Calculated properties

compound	space group	system	method	result
orthorhombic In5 Mg6 Pd1	No. 65	-	r²SCAN	mean Bader basin volume (Mg) 7.4 Å³; mean Bader basin volume (Pd) 32.6 Å³; mean Bader basin volume (In) 35.6 Å³
SrCu2Ge2	P4/nmm	-	r²SCAN	resistivity times mean free path along worst axis 19.8 ×10⁻¹⁶ Ω m²
Hg2Cd3SeS4	I-4m2	-	r²SCAN+rVV10 shifted to the HSE06 gap	refractive index at long wavelengths 2.63; electronic permittivity 6.91; refractive index at 589 nm 2.65; birefringence at long wavelengths 0.043; birefringence at 589 nm 0.118; onset of direct absorption at 1 per μm 1.07 eV
orthorhombic S5 Sr2 U1 Zn1	No. 36	-	r²SCAN	mean electron effective mass 11.00 electron masses
orthorhombic Bi2 Ca1 In5	No. 55	-	r²SCAN+rVV10	quadrupole coupling size (Bi) 294 MHz; highest NQR line (Bi) 48.9 MHz
CuIrTe4	C2/m	193Ir Mössbauer spectrum	r²SCAN+rVV10	isomer shift against Ir metal (Ir) -0.66 mm/s
tetragonal Cr1 Mo4 Ta5	No. 123	-	r²SCAN	unscreened plasma energy of free electrons 6.79 eV; least unscreened plasma energy over polarisations 5.88 eV; lowest plasmon 14.94 eV; plasmonic quality −ε1/ε2 at 633 nm 0.08; sunlight absorbed by an opaque piece 35 %; daylight through a 10 nm film 25 %
tetragonal Ca1 In2 Pd1 Pt1	No. 129	-	r²SCAN	field gradient Vzz (Ca) 2.26 ×10²¹ V/m²; field gradient's asymmetry (Ca) 0.00; quadrupole coupling size (Ca) 2.23 MHz; highest NQR line (Ca) 0.478 MHz; field gradient Vzz (Pd) 4.62 ×10²¹ V/m²; field gradient's asymmetry (Pd) 0.00
monoclinic Au4 Hf1 Pd1	No. 12	-	r²SCAN	mean Bader basin volume (Hf) 12.7 Å³; mean Bader basin volume (Pd) 16.3 Å³; mean Bader basin volume (Au) 18.7 Å³
trigonal O6 Pd1 Rh1 Sr1	No. 149	-	r²SCAN	net magnetic moment 0.0 μB per atom
tetragonal Au3 Ba2 Ir1 Sn4	No. 115	-	r²SCAN	interband ε2 (3 eV) 9.2; interband ε2 (5 eV) 6.8
monoclinic Br2 Co1 F2 K2	No. 12	-	HSE	theoretical band gap 4.7 eV